DFT results

formula; space group; case; functional; remark; result
GaN (gallium nitride); -; B interstitial (B_i), charge +1, no free-carrier scattering, 1e20 defects/cm³, averaged over directions; HSE06 (partly with r²SCAN force constants) + T-matrix and Boltzmann transport; "the same calculation in r2SCAN missed its lab check on dopants that give free carriers; the defect's scattering is probably a little low"; "lattice thermal conductivity at 300 K (free paths limited by boundaries to 20 nm) 16.0 W/(m K); lattice thermal conductivity at 300 K (free paths limited by boundaries to 100 nm) 34.8 W/(m K); lattice thermal conductivity at 300 K (free paths limited by boundaries to 1000 nm) 67.7 W/(m K)"
InAs (indium arsenide); -; In-site Pb (PbIn), charge +1, no free-carrier scattering, 1e20 defects/cm³; HSE06 (partly with r²SCAN force constants) + T-matrix and Boltzmann transport; "the same calculation in r2SCAN missed its lab check on dopants that give free carriers; the defect's scattering is probably a little low"; lattice thermal conductivity at 300 K (with only the defect's force-constant change) 25.6 W/(m K)
zincblende aluminum phosphide; -; B interstitial (B_i), charge +1, no free-carrier scattering; r²SCAN + T-matrix and Boltzmann transport; "this method missed its lab check on dopants that give free carriers; the defect's scattering is probably a little low"; "lattice thermal conductivity at 300 K (1e17 defects/cm³) 105 W/(m K); lattice thermal conductivity at 300 K (1e18 defects/cm³) 103 W/(m K); lattice thermal conductivity at 300 K (1e19 defects/cm³) 87.0 W/(m K); lattice thermal conductivity at 300 K (1e20 defects/cm³) 47.3 W/(m K); lattice thermal conductivity at 300 K (1e21 defects/cm³) 17.0 W/(m K)"
zincblende GeSi; -; Ge-site Cr (CrGe), ordered model, charge -1, 3 unpaired electrons, no free-carrier scattering; HSE06 (partly with r²SCAN force constants) + T-matrix and Boltzmann transport; "the same calculation in r2SCAN missed its lab check on dopants that give free carriers; leaves out scattering by the defect's spin or reorientation; rough, as its electronic state depends on the k-points; the real, disordered material conducts heat much less well; rough, as an atom is too loosely held to be harmonic"; "lattice thermal conductivity at 300 K (1e17 defects/cm³) 129 W/(m K); lattice thermal conductivity at 300 K (1e18 defects/cm³) 117 W/(m K); lattice thermal conductivity at 300 K (1e19 defects/cm³) 74.0 W/(m K); lattice thermal conductivity at 300 K (1e20 defects/cm³) 23.9 W/(m K); lattice thermal conductivity at 300 K (1e21 defects/cm³) 5.29 W/(m K)"
α-gallium oxide; -; O-site Cl (ClO), charge +1, no free-carrier scattering, 1e20 defects/cm³, averaged over directions; HSE06 (partly with r²SCAN force constants) + T-matrix and Boltzmann transport; the same calculation in r2SCAN missed its lab check on dopants that give free carriers; lattice thermal conductivity at 300 K (with only the defect's mass change) 14.6 W/(m K)
zinc-blende GaSb; F-43m; Cu on Ga's site, charge -2, no free-carrier scattering, 1e20 defects/cm³; PBEsol (partly with r²SCAN force constants) + T-matrix and Boltzmann transport; "the same calculation in r2SCAN missed its lab check on dopants that give free carriers; the defect's scattering is probably a little low; the host's gap nearly or wholly closes in this functional"; "lattice thermal conductivity at 300 K (free paths limited by boundaries to 20 nm) 3.75 W/(m K); lattice thermal conductivity at 300 K (free paths limited by boundaries to 100 nm) 8.13 W/(m K); lattice thermal conductivity at 300 K (free paths limited by boundaries to 1000 nm) 16.0 W/(m K)"
diamond-cubic Ge; Fd-3m; Ta on Ge's site, charge +1, Ta relaxed off the site, like an interstitial beside a vacancy, no free-carrier scattering, 1e20 defects/cm³; PBEsol (partly with r²SCAN force constants) + T-matrix and Boltzmann transport; "the same calculation in r2SCAN missed its lab check on dopants that give free carriers; from a small supercell, whose images affect the defect strongly; the host's gap nearly or wholly closes in this functional; the force constants are rough; sensitive to a small gap between the defect's levels"; "lattice thermal conductivity at 300 K (free paths limited by boundaries to 20 nm) 4.26 W/(m K); lattice thermal conductivity at 300 K (free paths limited by boundaries to 100 nm) 6.47 W/(m K); lattice thermal conductivity at 300 K (free paths limited by boundaries to 1000 nm) 9.57 W/(m K)"
4H-SiC; P63mc; interstitial N, 4H polytype, charge -1, no free-carrier scattering, 1e20 defects/cm³, averaged over directions; HSE06 (partly with r²SCAN force constants) + T-matrix and Boltzmann transport; "the same calculation in r2SCAN missed its lab check on dopants that give free carriers; the defect's scattering is probably a little low; from a small supercell, whose images affect the defect strongly"; lattice thermal conductivity at 300 K (with only the defect's force-constant change, as if it had no mass) 189 W/(m K)